Simulation summary

At the PBEsol level, cubic diamond (C) shows an average high-frequency dielectric constant of 5.796, a static refractive index n(0) averaged over directions of 2.408 and a birefringence n_∥ − n_⊥ relative to the optic axis of 0.000. Experimentally, C (Fd-3m) has an electronic permittivity of 5.7 (diamond) and a refractive index of 2.417 (diamond, average index). Experimentally, C (graphite, P63/mmc) has a size of the birefringence of 0.5 (single crystal).

According to PBE, MgZn3O4 (Amm2) (-3% uniaxial strain along [010]) (remark: doubtful) has an average high-frequency dielectric constant of 4.195 and a static refractive index n(0) averaged over directions of 2.048.

According to PBE, CsCl-type CsI (Pm-3m) has an average high-frequency dielectric constant of 3.194, a static refractive index n(0) averaged over directions of 1.787 and a birefringence n_∥ − n_⊥ relative to the optic axis of 0.000. In the lab, CsI (Pm-3m) shows an electronic permittivity of 3 (CsCl type, infrared reflectivity oscillator fit) and a refractive index of 1.8 (298 K, unactivated).

At the PBEsol level, CuAu-type Ga0.5In0.5P (+2.4% biaxial strain in the (001) plane, other dimensions held) (remark: doubtful) shows an average high-frequency dielectric constant of 12.40.

At the PBEsol level, MgTe (F-43m) shows an average high-frequency dielectric constant of 5.604, a static refractive index n(0) averaged over directions of 2.367 and a birefringence n_∥ − n_⊥ relative to the optic axis of 0.000.

At the LDA level, wurtzite AlN (P6_3mc, no. 186) (at 9 GPa) shows an average high-frequency dielectric constant of 4.468, a static refractive index n(0) averaged over directions of 2.114 and a birefringence n_∥ − n_⊥ relative to the optic axis of 0.052. Experiment gives AlN (P63mc) at ambient pressure an electronic permittivity of 4.6 and a refractive index of 2.2.

At the PBE+D3(BJ) level, Sn3S2Se4 (R3, no. 146) (at 2 GPa) (remark: doubtful) shows an average high-frequency dielectric constant of 13.03 and a static refractive index n(0) averaged over directions of 3.610.

At the LDA level, Sr3V2O8 (R-3m, no. 166) (+1.2% uniaxial strain along [0001]) shows an average high-frequency dielectric constant of 3.921, a static refractive index n(0) averaged over directions of 1.980 and a birefringence n_∥ − n_⊥ relative to the optic axis of 0.010.

At the LDA level, rocksalt CsCl (Fm-3m, no. 225) shows an average high-frequency dielectric constant of 2.644, a static refractive index n(0) averaged over directions of 1.626 and a birefringence n_∥ − n_⊥ relative to the optic axis of 0.000. Experiment gives it a refractive index of 1.534 (rock-salt, at 589 nm, high-temperature phase). Experiment gives CsCl (phase not stated) an electronic permittivity of 2.6 (square of refractive index, labelled sodium D line).

According to PBE, corundum-type In2O3 (+1% biaxial strain in the (0001) plane) (remark: doubtful) has an average high-frequency dielectric constant of 5.409 and a static refractive index n(0) averaged over directions of 2.326. In the lab, unstrained In2O3 (Ia-3) shows an electronic permittivity of 4.5 and a refractive index of 2.043 (single crystal, at 800 nm).

At the PBE level, HfSiC2 (P6_3mc, no. 186) (+1% biaxial strain in the (0001) plane) (remark: doubtful) shows an average high-frequency dielectric constant of 11.48 and a static refractive index n(0) averaged over directions of 3.388.

According to PBEsol, Hf3GeO8 (P-4m2) (remark: doubtful) has an average high-frequency dielectric constant of 5.643 and a static refractive index n(0) averaged over directions of 2.375.

At the PBEsol level, InAl2N3 (P3m1, no. 156) (remark: doubtful) shows an average high-frequency dielectric constant of 5.740 and a static refractive index n(0) averaged over directions of 2.396.

At the PBEsol level, ordered GaP0.5As0.5 (P3m1, no. 156) (remark: doubtful) shows an average high-frequency dielectric constant of 11.71 and a static refractive index n(0) averaged over directions of 3.421.

At the revPBE+D3(BJ) level, rocksalt CaS shows an average high-frequency dielectric constant of 5.052, a static refractive index n(0) averaged over directions of 2.248 and a birefringence n_∥ − n_⊥ relative to the optic axis of 0.000.

According to PBE, Ga2AlPAs2 (Imm2, no. 44) (+0.5% biaxial strain in the (001) plane) (remark: doubtful) has an average high-frequency dielectric constant of 11.57 and a static refractive index n(0) averaged over directions of 3.402.